## monoclinic ZrO2 (space group P21/c), Ru on Zr's site, charge 0, spin 1, about C1 symmetry, nucleus: Zr with 7 O at 2.05 to 2.26 Å, 3.17 Å from the atom with the most spin
HSE results
remark: hardly checked against measurements for such a metal; the isotropic part is numerically unsure by about 3 MHz; the isotropic part lacks core polarization
principal ⁹¹Zr hyperfine value (smallest in size): -9.32 MHz
principal ⁹¹Zr hyperfine value (middle in size): -9.95 MHz
principal ⁹¹Zr hyperfine value (largest in size): -12.6 MHz